Calculated properties

thermal ALD of Ir on Ir(111) from IrF6, then chd, doses: 10 Pa for 2 s then 100 Pa for 10 s, with 5 s purges, chd: 1,3-cyclohexadiene; a mean-field microkinetic model on RPBE//rev-vdW-DF2 (worse than guessing on published processes) (remark: this model missed its lab check; no growth of Ir; that may be false, as this functional puts deposition too far uphill); net Ir gain per ALD cycle at a substrate temperature of 100 °C: 0.00 atoms/nm²; net Ir gain per ALD cycle at a substrate temperature of 200 °C: 0.00 atoms/nm²; net Ir gain per ALD cycle at a substrate temperature of 300 °C: 0.00 atoms/nm²
thermal ALD of IrSi on Si-terminated IrSi(011) (axes b < a < c) from Ir(acac)(CO)2, then SiH2Cl2, doses: 10 Pa for 2 s then 100 Pa for 10 s, with 5 s purges, acac: acetylacetonate; a mean-field microkinetic model on optB88-vdW//rev-vdW-DF2 (worse than guessing on published processes) (remark: this model missed its lab check; growth from the precursor alone may be false; the precursor already loosens a ligand as it lands; the model has no sink for the precursor's carbon, so any that stays limits growth; some by-products' volatility is assumed; saturation is unsure, as dense layers rebuild the surface; no growth of IrSi, with solid SiO2 favoured; that may be false, as this functional puts deposition too far uphill); net Ir gain per ALD cycle at a substrate temperature of 100 °C: 0.00 atoms/nm²; net Si gain per ALD cycle at a substrate temperature of 100 °C: 0.00 atoms/nm²